At the MACE-MPA-0 (machine-learned potential) level, Zr3Nb2TiN6 (space group P3m1) shows an atomic volume of 11.2 Å³ per atom.
At the hybrid DFT (HSE06) level, GaGeSb (space group P-3m1) shows an atomic volume of 27.1 Å³ per atom.